First-principles data

GdCdCrS<sub>4</sub> (Imma, orthorhombic) was studied in PBE, where its ρ equals 4.68 g/cc, its energy relative to competing phases equals 80 meV atom⁻¹ and its atomization energy per atom equals 4.09 eV per atom.

Within r2SCAN, Li<sub>2</sub>AuF<sub>5</sub> (P4/ncc, tetragonal) is found to have an atomic volume of 14.2 A^3/atom.

half-Heusler TaFeSb (F-43m, cubic) was studied in r²SCAN+rVV10, where its atomic volume equals 17.1 A^3/atom.

Cr(BF<sub>4</sub>)F (C2, monoclinic) was studied in r²SCAN+U, where its atomic volume equals 11.8 A^3/atom.

Within r2SCAN, Mn<sub>4</sub>VS<sub>8</sub> (F-43m, cubic) is found to have a heat of formation of -0.87 eV per atom.

Within r2SCAN, Li<sub>9</sub>Sm<sub>3</sub>Zn<sub>4</sub> (P4/mmm, tetragonal) is found to have a heat of formation of -0.14 eV per atom.

Within r2SCAN, W<sub>4</sub>MoGaB<sub>2</sub> (I4/mcm, tetragonal) is found to have a magnetic moment per atom of 0.00 μB per atom.

KMnO2 (Cm) was studied in r²SCAN+U+rVV10, where its largest atom-resolved magnetic moment equals 3.33 Bohr magnetons, its saturation magnetisation μ_0M_s equals 0.00 T and its lowest energy among non-FM spin configurations, referenced to FM equals -43 meV per magnetic atom.